DFT results

Task: estimate the HSE06 on r2SCAN geometries result for an O atom (bonded to 2 In and 1 Zn; 2.72 Å from the defect) at interstitial H (charge +1; as a hydroxyl; nearest metals In at 2.6 Å, In at 2.6 Å, In at 2.7 Å, Ga at 2.8 Å and Ga at 2.8 Å) in reduced-density amorphous InGaZnO4 (ρ = 5.53 g cm⁻³) (remark: such values missed their lab check; a learned potential made the glass; includes a lasting rearrangement of the glass).
Answer: quadrupole coupling C_Q of ¹⁷O 5.40 MHz